Simulation summary

| Compound | Space group | Functional | Result | expt. |
|---|---|---|---|---|
| Ga$_{2}$CrMo$_{3}$C$_{2}$ | P3m1 | DFT (r2SCAN) | average on-site plus induced spin moment μ$_{s}$ per Cr 2.4 μB | - |
| C$_{8}$H$_{10}$Cl$_{2}$O$_{4}$Pb$_{2}$ | P2$_{1}$/c | r2SCAN shifted to the HSE06 gap + spin-orbit coupling | index of refraction at 47° to the a-axis for a wavelength of 589 nm 1.89; real part of the refractive index for E ∥ b at 589 nm 1.93; refractive index n for 589 nm light polarised at 41° to the c axis 1.98 | - |
| Au$_{4}$Pd$_{4}$Zr | I4/mmm | DFT (r2SCAN) | formation energy per atom -0.41 eV/atom | - |
| Bi$_{3}$Y$_{10}$Sb$_{3}$ | P-62m | r2SCAN+rVV10 | ρλ along the worst axis 40.8 ×10⁻¹⁶ Ω m²; transport spin polarization 33 % | - |
| beta-Er(BH4)3 | - | DFT (r2SCAN) | electron density-of-states effective mass 3.4 m_0; effective conduction band density of states (300 K) 1.6e+20 cm⁻³; energy of the next conduction band above the lowest one 0.00 eV; effective mass of holes 1.3 m_0; density of states effective mass of holes 2.9 m_0; valence band effective density of states N$_{v}$ at 300 K 1.2e+20 cm⁻³ | - |
| GaNb$_{6}$Ge | Pm-3 | DFT (r2SCAN) | calculated electronic band gap 0.00 eV | - |
| Hf3Ni2Cu4 | P-62m | DFT (r2SCAN) | atomic volume 14.6 Å³/atom | - |
| In$_{3}$S$_{4}$ | R-3m | r2SCAN+rVV10 | bulk elastic modulus 44 GPa | - |
| FeMnCl$_{4}$ | C2/m | r2SCAN+U+rVV10 | m$_{h}$* (∥ layers) 4.3 m_0; density of states effective mass of holes 5.7 m_0; valence band effective density of states N$_{v}$ at 300 K 3.4e+20 cm⁻³; splitting between the top valence band and the next same-spin band 0.15 eV; energy separation between the spin-up and spin-down valence-band maxima 0.55 eV | - |
| Co$_{2}$Mg$_{3}$La$_{2}$ | C2/m | DFT (r2SCAN) | atomic volume 23.5 Å³/atom | - |
| Co$_{4}$TeO$_{8}$ | P-1 | r2SCAN+U | total spin mag. moment incl. SO coupling 1.00 μB per formula unit | - |
| Sc3Ti2Zn3 | Immm | DFT (r2SCAN) | mean net atomic charge of Sc from Bader analysis 1.40 e; mean net atomic charge of Ti from Bader analysis 0.12 e; mean net atomic charge of Zn from Bader analysis -1.48 e | - |
| SrNpBr6 | R-3 | r2SCAN+rVV10 shifted to the HSE06 gap | direct absorption edge (α = 1 μm⁻¹) 3.09 eV; calculated excess of the optical onset over the energy gap 0.16 eV; direct absorption edge (α = 10 μm⁻¹) 3.64 eV; direct absorption coefficient at 589 nm 0.00 per μm; ideal PCE at 0.5 μm absorber thickness (direct transitions only) 2.5 % | - |
| CsAc(SeO4)2 | P-3 | DFT (r2SCAN) | valence-band separation E$_{v1}$ − E$_{v2}$ 0.00 eV | - |
| Dy$_{2}$O$_{2}$CN$_{2}$ | P-3m1 | DFT (r2SCAN) | m$_{n}$* parallel to the (001) plane 0.61 m_0; electron effective mass along c 1.3 m_0 | - |
| Na3As-type Na$_{3}$P | - | DFT (r2SCAN) | B/G ratio 1.61; compressional wave velocity 5.27 km/s; transverse elastic wave velocity v$_{t}$ 3.07 km/s; average sound velocity 3.41 km/s; Debye temperature 357 K; κ$_{min}$ 0.78 W m-1 K-1 | - |
| Fr2LiLaBr6 | Fm-3m | r2SCAN+rVV10 | atomic volume 35.5 Å³/atom | - |
| RbBCl$_{4}$ | P-42$_{1}$c | r2SCAN+rVV10 | formation energy per atom -1.61 eV/atom | RbBCl4 (phase not stated): formation enthalpy = -220.7 kcal/mol |
| YRhBC | P4/nmm | DFT (r2SCAN) | imaginary part of the interband dielectric function at 3 eV 10; imaginary part of the interband dielectric function at 5 eV 5.6 | - |
| Sr2CdZnO2Se2 | P3m1 | r2SCAN + spin-orbit coupling | valence-band spin splitting 0.00 meV; spin-orbit-induced spin splitting in the conduction band 0.00 meV; spin-splitting coefficient α for conduction electrons 0.15 eV Å | - |
| Pt$_{9}$Sc$_{2}$Ba | R-3m | DFT (r2SCAN) | imaginary part of the interband dielectric function at 3 eV 15; imaginary part of the interband dielectric function at 5 eV 5.5 | - |
| NbMnF$_{6}$ | Fm-3m | r2SCAN+U | closest Nb–F contact distance 1.98 angstrom; closest Mn–F contact distance 2.11 angstrom | - |
| Ba2MgPd2 | C2/m | DFT (r2SCAN) | bare intraband plasma frequency ħω_p 2.49 eV; minimum unscreened plasma energy over polarizations 2.32 eV; lowest plasmon frequency 7.16 eV; −ε$_{1}$/ε$_{2}$ at 633 nm 0.07; solar energy absorption of an opaque layer 47 %; visible light transmission (VLT) through a 10 nm film 39 % | - |
| Sb$_{2}$SeBr | R-3m | r2SCAN+rVV10 | closest Sb–Se contact distance 2.79 angstrom; Sb–Sb nearest-neighbor distance 2.85 angstrom; closest Sb–Br contact distance 3.01 angstrom | - |
| In$_{3}$AgAs$_{2}$S$_{2}$ | P-4m2 | r2SCAN+rVV10 | average volume of silver atoms by Bader partitioning 22.7 Å^3; average volume of indium atoms by Bader partitioning 21.8 Å^3; average volume of arsenic atoms by Bader partitioning 31.9 Å^3; average volume of sulfur atoms by Bader partitioning 28.6 Å^3 | - |
| Tl$_{2}$KCs$_{3}$Br$_{6}$ | C2/m | r2SCAN+rVV10 | electron effective mass m$_{e}$* at 5° from a 0.54 m_0; m$_{e}$* along b 0.55 m_0; electron effective mass in a direction tilted 5 degrees from the perpendicular to the ab plane 0.91 m_0 | - |
| ScAgLi$_{2}$F$_{6}$ | R3 | DFT (r2SCAN) | electron effective mass m* 0.67 m_0 | - |
| VNbCTe$_{2}$ | P3m1 | r2SCAN+rVV10 | band center ε_5s − E$_{F}$ of occupied Te states -11.54 eV; number of electrons in occupied 5p states per Te atom 4.1; band center ε_5p − E$_{F}$ of occupied Te states -3.38 eV | - |
| Al$_{2}$AuLa$_{6}$ | P-62m | DFT (r2SCAN) | formation energy per atom -0.37 eV/atom | - |
| MgPH | C2 | DFT (r2SCAN) | calculated electronic band gap 2.50 eV | - |
| C11H11ClN2O2S | P-1 | r2SCAN+rVV10 shifted to the HSE06 gap | long-wavelength index of refraction 1.82; ε$_{∞}$ 3.31; n at 589 nm 1.88; long-wavelength refractive-index anisotropy 0.391; birefringence (λ = 589 nm) 0.457; Abbe number (ν$_{d}$) 18 | - |
| PdZnF$_{6}$ | R-3 | DFT (r2SCAN) | G-modulus 29.6 GPa; tensile modulus 71.8 GPa; negative ratio of transverse to axial strain 0.21; mass density 4.91 g/cm3; inverse volume compressibility 38.0 GPa; universal anisotropy index A^U 2.5 | density = 4.9 g/cm³ (LiSbF6 type, X-ray) |